DFT results

- Al2GaInO6 (space group Cm): DFT-PBEsol a-axis lattice constant 12.32 angstrom, lattice parameter b 3.069 angstrom, c lattice constant 5.894 angstrom
- MoWSe3Te (space group P3m1), substitutional Sb impurity at the Te site (SbTe) (next to 3 Mo), substituted fraction x = 1/6: PBE+D3(BJ) a-axis lattice constant 3.320 angstrom, c lattice constant 25.95 angstrom, average nearest-neighbor distance at the 3-coordinate dopant site 2.786 angstrom, volumetric strain based on volume per atom -0.588 %
- LaKCl4 (space group R-3m): DFT-PBE a-axis lattice constant 5.064 angstrom, c lattice constant 25.08 angstrom
- In4As3P (space group P-43m): DFT-PBEsol a-axis lattice constant 6.039 angstrom
- ScInO3 (space group R-3): DFT-PBE a-axis lattice constant 5.464 angstrom, c lattice constant 14.55 angstrom, density 5.502 g/cm³, mean NN distance 2.091 angstrom, minimum interatomic distance 2.076 angstrom
- SnC3O8 (space group C2), substitutional Ga impurity at the C site (GaC) (site 1 of 2), substituted fraction x = 1/6: DFT-PBEsol a-axis lattice constant 6.093 angstrom, lattice parameter b 6.304 angstrom, c lattice constant 6.426 angstrom, average nearest-neighbor distance at the 4-coordinate dopant site 1.888 angstrom, volumetric strain based on volume per atom 7.507 %
- tetragonal rutile SnO2, substitutional Fe impurity at the Sn site (FeSn), substituted fraction x = 1/8: DFT-PBE a-axis lattice constant 4.781 angstrom, c lattice constant 3.194 angstrom, average nearest-neighbor distance at the 6-coordinate dopant site 1.949 angstrom, volumetric strain based on volume per atom -2.923 %
- rocksalt LaAs (space group Fm-3m), substitutional Ca impurity at the La site (CaLa), doped with 6.25% calcium: DFT-PBE a-axis lattice constant 6.188 angstrom, average nearest-neighbor distance at the 6-coordinate dopant site 3.113 angstrom, volumetric strain based on volume per atom -0.320 %
- ZnCdBr4 (space group P-1): PBE+D3(BJ) a-axis lattice constant 3.861 angstrom, lattice parameter b 6.632 angstrom, c lattice constant 6.750 angstrom, density 5.079 g/cm³, mean NN distance 2.667 angstrom, average distance from Cd to its 6 nearest neighbors 2.777 angstrom
- Zn2SSe (space group P3m1), +1% biaxial strain in the (0001) plane: DFT-PBE a-axis lattice constant 3.985 angstrom, c lattice constant 6.444 angstrom
- AlLaSi (space group I41md), substitutional Ge impurity at the Si site (GeSi), substituted fraction x = 1/10: DFT-PBEsol a-axis lattice constant 4.278 angstrom, c lattice constant 14.61 angstrom, average nearest-neighbor distance at the 3-coordinate dopant site 2.475 angstrom, volumetric strain based on volume per atom 0.245 %
- In2PSb, (11-20)-oriented film, approx. thickness: 9 Å, orientation: {110} (parent cubic basis): DFT-PBEsol a-axis lattice constant 7.562 angstrom, lattice parameter b 7.602 angstrom, mean NN distance 2.600 angstrom, height difference Δz between the highest and lowest atoms 7.680 angstrom
- ZnS (space group I-4m2), P substituting for S, under -1% of biaxial strain in the (001) plane, 12.5% P: DFT-PBEsol a-axis lattice constant 3.751 angstrom, c lattice constant 5.444 angstrom, average nearest-neighbor distance at the 4-coordinate dopant site 2.292 angstrom, volumetric strain based on volume per atom 0.386 %
- SnSb, (100)-oriented film, film thickness ~15 Å: DFT-PBEsol a-axis lattice constant 3.133 angstrom, lattice parameter b 5.945 angstrom, mean NN distance 3.026 angstrom, height difference Δz between the highest and lowest atoms 12.04 angstrom
- Sn2SiC (space group Pmn21): DFT (r2SCAN) a-axis lattice constant 3.148 angstrom, lattice parameter b 9.085 angstrom, c lattice constant 5.311 angstrom, density 6.067 g/cm³, mean NN distance 2.239 angstrom, average distance from Sn to the nearest atom 2.600 angstrom
- rocksalt SnSe: DFT-PBE a-axis lattice constant 6.053 angstrom, density 5.922 g/cm³, mean NN distance 3.026 angstrom, average distance from Se to its 6 nearest neighbors 3.026 angstrom [measured: a = 6.02 Å (cF8); SnSe (orthorhombic, Pnma): density = 6.18 g/cm³]